At the DFT-r2SCAN level, Rb$_2$Na$_3$Lu$_5$O$_{10}$ (rubidium sodium lutetium oxide) [R-3m] shows a compression modulus of 96 GPa.
At the DFT-r2SCAN level, intermetallic RuAl$_2$ [I4/mmm] shows a compression modulus of 185 GPa.